* Ca₂Co₃Au (R3̄m): AM05 formation energy -0.04 eV/atom
* Ta2V2CN (Imm2): GGA-PBEsol formation energy -0.65 eV/atom
* TiMoSe₂Te₂ (P6̄m2): r2SCAN+rVV10 formation energy -0.64 eV/atom
* In₂Al₂AsSb₃ (P3m1): DFT-LDA formation energy -0.17 eV/atom